the Ruddlesden-Popper form of Sr₄Ti₃O₁₀ (fully optimized at 0 GPa) was studied in GGA-PBEsol (remark: not checked against measurements), where its energy relative to 3 perovskite SrTiO3 + 1 rock-salt SrO equals -248.2 meV per formula unit.